Simulation summary

orthorhombic tricopper silicide in Imm2 / DFT-r2SCAN / g(E_F) 0.24 per eV per atom
triclinic Na3Ni2SnO6 in P-1 / r2SCAN+U / EFG V_zz (Sn) 6.85 ×10²¹ V/m² / (V_xx − V_yy)/V_zz at the Sn site 0.52
orthorhombic Sc6Mg5Al in Cmmm / DFT-r2SCAN / elastic stiffness C11 125 GPa / elastic stiffness C12 -3.1 GPa / elastic stiffness C13 47.1 GPa / elastic stiffness C22 124 GPa / elastic stiffness C23 46.5 GPa / elastic stiffness C33 75.3 GPa
TaV3C in Pnma / DFT-r2SCAN / bulk modulus K 247 GPa
orthorhombic BaAuCmSe3 in Cmcm / r2SCAN+rVV10 / m_e*[100] 0.64 m₀ / c-axis electron effective mass 1.4 m₀ / electron mass parallel to the b-axis 1.8 m₀
Sc6NS2 in P21/c / DFT-r2SCAN / bandwidth of hyperbolic dispersion 0.00 eV / average interband ε₂ between 800 and 2500 nm 26
Y5In3 in I4/mcm / DFT-r2SCAN / net magnetization 0.055 T / spin polarization at the Fermi level 53 %
Ag2AsSe2S in Cmc21 / r2SCAN+rVV10 / occupied Se 4p band centre relative to E_F -2.89 eV / number of electrons in occupied 3p states per S atom 4.5 / occupied S 3p band centre relative to E_F -3.55 eV
trigonal Sr3Fe2OsO9 in P-3m1 / r2SCAN+U / average volume of strontium atoms by Bader partitioning 15.8 Å3 / average volume of iron atoms by Bader partitioning 7.2 Å3 / average volume of osmium atoms by Bader partitioning 9.6 Å3 / average volume of oxygen atoms by Bader partitioning 12.4 Å3
monoclinic ScGaO3 in C2/c / r2SCAN shifted to the HSE06 gap / direct absorption onset at α = 1 μm⁻¹ 5.48 eV / calculated onset–gap separation (E_onset − E_gap) 0.18 eV / direct absorption onset at α = 10 μm⁻¹ 6.12 eV / coefficient of direct absorption for 589 nm light 0.00 per μm / limiting efficiency of a 0.5-micrometre-thick solar cell based on the direct absorption spectrum 0.0 %
tetragonal HfSiS in P4/nmm / DFT-r2SCAN / spectral reflectance R(λ) at 450 nm 41 % / spectral reflectance R(λ) at 550 nm 43 % / spectral reflectance R(λ) at 633 nm 43 % / spectral reflectance R(λ) at 650 nm 44 %
cubic Sc6Mg2O in Fm-3m / DFT-r2SCAN / average Bader charge of Sc 0.64 e / average Bader charge of O -1.66 e
orthorhombic Sr2InAs2 in Cmc2_1 / r2SCAN+rVV10 / occupied As 4p band centre relative to E_F -2.66 eV
tetragonal Rh2PtIn in I4/mmm / DFT-r2SCAN / EFG V_zz (Rh) 1.16 ×10²¹ V/m² / (V_xx − V_yy)/V_zz at the Rh site 0.00 / EFG V_zz (In) -2.52 ×10²¹ V/m² / (V_xx − V_yy)/V_zz at the In site 0.00 / magnitude of C_Q(In) 47.0 MHz / highest-frequency In NQR line 7.83 MHz
tetragonal YFeAl5 in P4/mmm / DFT-r2SCAN / interband contribution to ε_2 at 3 eV 17 / interband contribution to ε_2 at 5 eV 10
triclinic FeTcF6 in P-1 / r2SCAN+U / magnetic moment per atom 0.1 μB per atom
triclinic CaAuF6 in P-1 / DFT-r2SCAN / [01−1]-direction electron mass 3.5 m₀
orthorhombic lead chloride fluoride in Pnma / DFT-r2SCAN / electron density-of-states effective mass 1.4 m₀ / effective density of states for electrons at T = 300 K 4.4e+19 cm^-3 / energy offset of the second conduction band from the first 0.00 eV / valence-band hole effective mass 1.3 m₀ / hole density-of-states effective mass 2.0 m₀ / N_v at 300 K 7.3e+19 cm^-3
Ba2Pd4Ge3Bi in P-4m2 / DFT-r2SCAN / unscreened Drude plasma energy 3.96 eV / smallest eigenvalue of the unscreened plasma frequency tensor 2.47 eV / energy of the lowest-lying plasmon 11.71 eV / plasmonic figure of merit −ε′/ε″ at 633 nm 0.72 / solar absorptance at zero transmittance 39 % / luminous transmittance T_lum for a 10 nm thin film 43 %
Na2Co2MnO6 in C2/m / r2SCAN+U / average Bader charge of Na 0.88 e / average Bader charge of Co 1.48 e / average Bader charge of Mn 1.98 e / average Bader charge of O -1.12 e
tetragonal CaCrOsP2 in I-4m2 / DFT-r2SCAN / Cr magnetic moment 2.47 Bohr magnetons / P magnetic moment -0.06 Bohr magnetons
cubic BaSrSn in F-43m / DFT-r2SCAN / electron density-of-states effective mass 2.3 m₀ / effective density of states for electrons at T = 300 K 8.5e+19 cm^-3 / energy offset of the second conduction band from the first 1.02 eV / valence-band hole effective mass 1.5 m₀ / hole density-of-states effective mass 5.1 m₀ / N_v at 300 K 2.9e+20 cm^-3
tetragonal LaPdPO in P4/nmm / DFT-r2SCAN / reflectance trough wavelength 700 nm / minimum reflectance of the dip 12 %
triclinic C7H7N2O8Pr in P-1 / r2SCAN+rVV10 / number of electrons in occupied 5d states per Pr atom 1.1 / occupied Pr 5d band center relative to the valence band maximum -3.32 eV / number of electrons in occupied 2p states per C atom 2.3 / occupied C 2p band center relative to the valence band maximum -5.55 eV / number of electrons in occupied 2p states per O atom 4.7 / occupied O 2p band center relative to the valence band maximum -3.08 eV
C5H7N3O2 in P-1 / DFT-HSE06 / calculated smallest direct band-gap energy E_g,dir 5.31 eV / calculated fundamental gap including spin–orbit effects 5.17 eV
monoclinic La3Au2Ge4 in C2/m / DFT-r2SCAN / 5d-projected local density of states at the Fermi level per eV per lanthanum atom 0.97 / 4f-projected local density of states at the Fermi level per eV per lanthanum atom 0.070 / 5d-projected local density of states at the Fermi level per eV per gold atom 0.078 / 4s-projected local density of states at the Fermi level per eV per germanium atom 0.022 / 4p-projected local density of states at the Fermi level per eV per germanium atom 0.16
Y2Pd6Sn in P-3m1 / DFT-r2SCAN / g(E_F) 0.42 per eV per atom
cubic WRh7 in Fm-3m / DFT-r2SCAN (remark: metallic, and in good metals electrons carry most of the heat) / electronic heat conductivity λ_e at 300 K by the Wiedemann–Franz–Lorenz law 86 W/m·K / Pugh's ductility index (B/G) 1.72 / longitudinal wave velocity 6.23 km/s / speed of sound (transverse waves) 3.56 km/s / average sound velocity 3.96 km/s / Debye temperature 490 K / minimum lattice contribution to the thermal conductivity 1.3 W/m·K
C14H14S2 in P21 / r2SCAN+rVV10 / Pugh's ductility index (B/G) 2.77 / longitudinal wave velocity 3.34 km/s / speed of sound (transverse waves) 1.65 km/s / average sound velocity 1.85 km/s / Debye temperature 255 K / minimum lattice contribution to the thermal conductivity 0.79 W/m·K
Y2Rh3CuGa4 in P-4m2 / DFT-r2SCAN / interband contribution to ε_2 at 3 eV 11 / interband contribution to ε_2 at 5 eV 6.8
orthorhombic AuInGeSe3 in Cmcm / DFT-r2SCAN / electron density-of-states effective mass 0.32 m₀ / effective density of states for electrons at T = 300 K 4.5e+18 cm^-3 / energy offset of the second conduction band from the first 0.29 eV / valence-band hole effective mass 0.54 m₀ / hole density-of-states effective mass 0.94 m₀ / N_v at 300 K 2.3e+19 cm^-3
Pb2TeS in R-3m / r2SCAN+rVV10 / occupied Te 5p band center relative to the valence band maximum -2.07 eV / number of electrons in occupied 3p states per S atom 4.7 / occupied S 3p band center relative to the valence band maximum -2.61 eV